- delafossite RhCuO₂, Cu self-interstitial (Cuᵢ): r2SCAN with HSE06 band edges charge-state transition level (0/+) referenced to the VBM 2.19 eV, charge-state transition level (0/+) under the CBM 0.06 eV
- ordered LiTa₀.₁₂₅Nb₀.₈₇₅O₃ (R3, No. 146), F substitutional on O (FO), Wyckoff position 9b at (0.02, 0.67, 0.22): HSE06 (remark: further charges may be stable) ZPL energy for hole capture by the 0 charge state 4.28 eV, E_rel (h⁺ capture at q = 0) 0.57 eV, ⟨ħω⟩ (h⁺ capture, initial q = 0) 86 meV, lower-bound estimate of the Huang–Rhys parameter S for hole trapping in charge state 0 6.7, classical barrier height E_b for nonradiative h⁺ capture at q = 0 5.95 eV, photoluminescence peak energy for radiative recombination of a valence-band hole with the defect in charge state 0 3.70 eV
- monoclinic ZrO₂ (P2₁/c, No. 14), complex of a Ti substitutional on Zr and a Ca substitutional on Zr (TiZr–CaZr): HSE06 (remark: the host may rearrange around Ca_Zr–Ti_Zr(+1); a lower state of Ca_Zr–Ti_Zr(+1) may be missing; the host may rearrange around Ca_Zr–Ti_Zr(0)) charge-state transition level (0/+) referenced to the VBM 0.75 eV, charge-state transition level (0/+) under the CBM 4.46 eV
- (010) Au₂BaSiTe₄ surface (I222, No. 23), terminated by 2 Te, with BaAu₂Si beneath, from the bulk band edges: HSE06 conduction band minimum below the vacuum level 4.4 eV
- (111) beta-SnS surface, SnS-terminated, with SnS beneath, from the bulk band edges: HSE06 VBM depth below vacuum 4.5 eV; vs experimental value: SnS (Pnma): ionisation energy = 4.71 eV (single crystal, 300 K, XPS)
- (010) Co₃Y₂Si₅ surface (C2/c, No. 15), Si-terminated, with Si and Y₂Co₂ beneath: r2SCAN electron work function 4.0 eV
- Ti₂CaO₄ (Cmcm, No. 63), neutral O vacancy (VO), 4a site (0, 0, 0), O-rich conditions: r2SCAN+U total moment difference (final − initial) 0.0 Bohr magnetons
- ordered AgIn₀.₅Ga₀.₅Te₂ (I-4, No. 82), F substitutional on Te (FTe), under the most favorable growth conditions for the defect: r2SCAN+rVV10 with HSE06 band edges defect formation energy ΔH_D,q (q = +1, E_F = E_V) 1.26 eV, defect formation energy ΔH_D,q (q = 0, E_F = E_V) 2.01 eV, defect formation energy ΔH_D,q (q = -1, E_F = E_V) 2.38 eV
- Sr3GeO (Pnma), La on Sr's site, site 4c at 0.01 0.25 0.06, in the growth that favours it most: r2SCAN+rVV10 with HSE06 band edges defect formation energy ΔH_D,q (q = +1, E_F = E_V) -0.29 eV, defect formation energy ΔH_D,q (q = 0, E_F = E_V) 0.44 eV
- IrBa₂O₄ (I4/mmm, No. 139), single scandium impurity atom: r2SCAN (remark: it replaces Ir) heat of solution ΔH_sol at the solubility limit -0.53 eV, change in volume on solute incorporation 5.7 Å³ per solute atom
- argutite (GeO₂), complex of a Sb substitutional on Ge and a Ga substitutional on Ge (SbGe–GaGe): HSE06 pair binding energy (Ga_Ge⁻ + Sb_Ge⁺ → (Ga_Ge–Sb_Ge)⁰, energy cost of separating the pair) 0.43 eV
- C15 HfNi2 (Fd-3m), (100) surface, ending in half a plane of Hf over 2 Ni: r2SCAN perpendicular relaxation of the outermost hafnium atoms away from the slab's central plane -0.35 angstrom
- MgO (Fm-3m), In migration by the vacancy mechanism, rock-salt, on Mg's site, paired with a vacancy of Mg, charge -1: HSE06 three-dimensional migration energy 2.27 eV, highest transition-state energy among solute hops 2.27 eV
- CaZnC₂O₆ (R-3, No. 148), N substitutional on O (NO): r2SCAN with HSE06 band edges (remark: further charges may be stable) emission FWHM at room temperature for electron capture in charge state 0 0.88 eV
- (001) OsSm₃ surface (Pnma, No. 62), Os-terminated, with Sm beneath: r2SCAN surface energy γ 1.2 J/m^2
- AgZn2AlTe4 (I-42m), Li on Zn's site, in the growth that favours it most: r2SCAN+rVV10 with HSE06 band edges defect formation energy ΔH_D,q (q = 0, E_F = E_V) 0.82 eV, defect formation energy ΔH_D,q (q = -1, E_F = E_V) 0.87 eV